At the transition-state theory on PBEsol level, a single Cu adatom at an A step (with a square microfacet), with Co in every second site of its edge, of Cu(111) (remark: the same calculation in r2SCAN+rVV10 missed its lab check on barriers; the added element's arrangement is assumed) shows a k_terrace per path for hopping (T = 25 °C) of 9.6e+10 s⁻¹.